Computed values

DFT (r2SCAN) run on Be2(BO3)F (No. 167) finished: principal component of the electric field gradient at the fluorine site = 11.2 ×10²¹ V/m², η of the EFG at F = 0.00
DFT (r2SCAN) run on Sc2Ni3Pt3 (No. 47) finished: principal component of the electric field gradient at the scandium site = 0.95 ×10²¹ V/m², η of the EFG at Sc = 0.88, magnitude of C_Q(Sc) = 5.05 MHz, position of the highest-frequency peak in the scandium NQR spectrum = 0.992 MHz
r2SCAN+rVV10 run on NaAcSiSe4 (P21/m) finished: principal component of the electric field gradient at the sodium site = 0.36 ×10²¹ V/m², η of the EFG at Na = 0.43, magnitude of C_Q(Na) = 0.901 MHz, position of the highest-frequency peak in the sodium NQR spectrum = 0.464 MHz, principal component of the electric field gradient at the actinium site = -17.9 ×10²¹ V/m², η of the EFG at Ac = 0.67
DFT (r2SCAN) run on TiCo2Sn2 (No. 59) finished: principal component of the electric field gradient at the titanium site = 3.73 ×10²¹ V/m², η of the EFG at Ti = 0.94, magnitude of C_Q(Ti) = 22.3 MHz, position of the highest-frequency peak in the titanium NQR spectrum = 4.31 MHz
r2SCAN+rVV10 run on BaAg2TeSe4 (No. 23) finished: principal component of the electric field gradient at the tellurium site = -3.28 ×10²¹ V/m², η of the EFG at Te = 0.75, principal component of the electric field gradient at the selenium site = 26.4 ×10²¹ V/m², η of the EFG at Se = 0.86
DFT (r2SCAN) run on Zr4RhN2 (No. 63) finished: principal component of the electric field gradient at the rhodium site = 12.5 ×10²¹ V/m², η of the EFG at Rh = 0.74, principal component of the electric field gradient at the nitrogen site = -0.34 ×10²¹ V/m², η of the EFG at N = 0.31, magnitude of C_Q(N) = 0.170 MHz, position of the highest-frequency peak in the nitrogen NQR spectrum = 0.140 MHz
DFT (r2SCAN) run on NiPd4Au2 (No. 65) finished: principal component of the electric field gradient at the nickel site = 3.05 ×10²¹ V/m², η of the EFG at Ni = 0.05, magnitude of C_Q(Ni) = 12.0 MHz, position of the highest-frequency peak in the nickel NQR spectrum = 5.99 MHz
DFT (r2SCAN) run on SrAgGa (Pnma) finished: principal component of the electric field gradient at the gallium site = 3.96 ×10²¹ V/m², η of the EFG at Ga = 0.09, magnitude of C_Q(Ga) = 16.4 MHz, position of the highest-frequency peak in the gallium NQR spectrum = 8.20 MHz
r2SCAN+U run on Ra2Cu3O4Br2 (No. 139) finished: principal component of the electric field gradient at the bromine site = 5.71 ×10²¹ V/m², η of the EFG at Br = 0.00, magnitude of C_Q(Br) = 42.6 MHz, position of the highest-frequency peak in the bromine NQR spectrum = 21.3 MHz
DFT (r2SCAN) run on La3Cu2Si3 (Cmcm) finished: principal component of the electric field gradient at the copper site = 7.39 ×10²¹ V/m², η of the EFG at Cu = 0.13, magnitude of C_Q(Cu) = 39.3 MHz, position of the highest-frequency peak in the copper NQR spectrum = 19.7 MHz
r2SCAN+rVV10 run on Rb3LiCe2Se6 (No. 12) finished: principal component of the electric field gradient at the lithium site = 0.028 ×10²¹ V/m², η of the EFG at Li = 0.37, magnitude of C_Q(Li) = 0.027 MHz, position of the highest-frequency peak in the lithium NQR spectrum = 0.014 MHz, principal component of the electric field gradient at the cerium site = 4.98 ×10²¹ V/m², η of the EFG at Ce = 0.08
DFT (r2SCAN) run on Y5Sc4Rh4 (No. 87) finished: principal component of the electric field gradient at the scandium site = 2.79 ×10²¹ V/m², η of the EFG at Sc = 0.21, magnitude of C_Q(Sc) = 14.8 MHz, position of the highest-frequency peak in the scandium NQR spectrum = 3.16 MHz, principal component of the electric field gradient at the rhodium site = -9.65 ×10²¹ V/m², η of the EFG at Rh = 0.93